First-principles data

Task: estimate the r²SCAN+rVV10 result for Mo$_2$N(001) covered by Ni(111) (remark: this method failed its lab check).
Answer: separation work 3.79 J m-2, work of adhesion (limited to the metal's work of cohesion) 3.79 J m-2 and Young's contact angle 58 °

Task: estimate the r²SCAN with HSE06 band edges result for TaGe2 on GaAs(001) (remark: this method failed a lab check: a barrier's change between two contacts on one III–V crystal; this method failed a lab check: a barrier's change between two nitrides or other such compounds on Si or Ge).
Answer: n-type barrier height 0.62 eV and p-type barrier height 0.60 eV

Task: estimate the r²SCAN result for a Bi/H-terminated diamond(111) Schottky junction.
Answer: γ$_{int}$ -0.62 J m-2

Task: estimate the r²SCAN with HSE06 band edges result for a Nb$_3$Sn/CdZnTe$_2$(001) Schottky junction (remark: this method failed its lab check).
Answer: n-type barrier height 0.66 eV and p-type barrier height 0.82 eV